First-principles data

Task: estimate the DFT (LDA) result for MnMg<sub>4</sub>Se<sub>2</sub>Te<sub>3</sub> in Imm2, #44 (remark: not the ground state).
Answer: net spin moment 0.50 μB per atom

Q: What does DFT-PBEsol give for ordered Cd<sub>0.8</sub>Hg<sub>0.2</sub>Se<sub>0.2</sub>Te<sub>0.8</sub> in I-4m2, #119?
A: The modulus of rigidity (Hill average) is 14.26 GPa, the Hill Young's modulus E<sub>H</sub> is 38.56 GPa, the c<sub>11</sub> is 67.20 GPa, the c<sub>12</sub> is 26.06 GPa and the c<sub>13</sub> is 37.51 GPa.

Task: estimate the hybrid DFT (HSE06) result for ZrLiKF<sub>6</sub> in P312, #149.
Answer: atomic volume 16.4 A^3/atom

Task: estimate the rev-vdW-DF2 result for AlBN<sub>2</sub> in Pm, #6 ((100) biaxial strain, ε = +3.6%).
Answer: atomic volume 10.0 A^3/atom

Task: estimate the DFT (r2SCAN) result for V<sub>2</sub>O<sub>5</sub> in P-1, #2 (3 GPa) (remark: doubtful: two programs disagree under PBEsol).
Answer: unit-cell edge length a 4.123 Å

Q: What does MACE-MPA-0 (machine-learned potential) give for ordered Cd<sub>0.5</sub>Zn<sub>0.5</sub>In<sub>2</sub>O<sub>4</sub> in R3m, #160 ((0001) biaxial strain, ε = -0.8%) (remark: without LO-TO splitting)?
A: The top zone-centre optical mode is 598 cm^-1.

Q: What does DFT (r2SCAN) give for ZnNiPdCa<sub>2</sub> in Imm2, #44 (10 GPa)?
A: The unit-cell edge length a is 4.066 Å, the b lattice parameter is 8.257 Å, the unit-cell edge length c is 5.319 Å, the mass density is 5.778 g cm⁻³, the ⟨d<sub>NN</sub>⟩ is 2.581 Å and the shortest center-to-vertex distance in the Pd coordination polyhedron is 2.539 Å.

Q: What does vdW-DF give for SnZn<sub>5</sub>Si in P4/mmm, #123 (constrained to the Pd<sub>5</sub>SnSi lattice)?
A: The DOS within ~0.2 eV of E<sub>F</sub> is 0.337 states/eV per atom.

Task: estimate the DFT (r2SCAN) result for Li<sub>3</sub>H<sub>2</sub>F in P-3m1, #164.
Answer: harmonic mean of the directional hole effective masses 1.192 mₑ

Task: estimate the mBEEF result for CsBC in P-6m2, #187.
Answer: formation energy 0.86 eV/atom

Task: estimate the DFT-PBEsol result for Pt3Cd in Cmmm.
Answer: room-temperature resistivity 7.0 uOhm cm

Task: estimate the DFT-PBEsol result for LaSc3Se4O4 in C2.
Answer: modulus of rigidity (Hill average) 35.46 GPa, Hill Young's modulus E<sub>H</sub> 95.35 GPa, highest phonon frequency at q = 0 for the cell used in the calculation 559.2 cm^-1, Voigt-Reuss-Hill Poisson ratio ν<sub>VRH</sub> 0.345, speed of sound (longitudinal, polycrystalline) 5.218 km s⁻¹ and polycrystalline transverse sound velocity 2.540 km s⁻¹

Task: estimate the PET-OMat-S (machine-learned potential) result for PtSbTe in Pmn2<sub>1</sub>, #31.
Answer: bulk modulus B<sub>0</sub> 90 GPa

Q: What does r2SCAN+SOC give for Cs6Te2SeS in P3?
A: The formation energy is -1.22 eV/atom.

Task: estimate the hybrid DFT (HSE06) result for Zr3Pd2Zn in P4mm (remark: doubtful: it includes the strain energy of another functional's geometry).
Answer: formation energy -0.57 eV/atom

Q: What does PBEsol+SOC give for PtCo<sub>3</sub>N in Pm-3m, #221?
A: The DOS within ~0.2 eV of E<sub>F</sub> is 1.093 states/eV per atom, the highest spin moment of any atom is 1.515 Bohr magnetons and the highest atom-resolved orbital moment m<sub>L</sub> in absolute value is 0.130 Bohr magnetons.